## hexagonal Ti3W2Si3O [P6_3/mcm, #193]
DFT (r2SCAN) results
modulus of elasticity in shear: 129 GPa
Young's modulus (Y): 325 GPa

## Chevrel-phase MgMo3Se4 [P-1, #2]
DFT (r2SCAN) results
modulus of elasticity in shear: 35 GPa
Young's modulus (Y): 88 GPa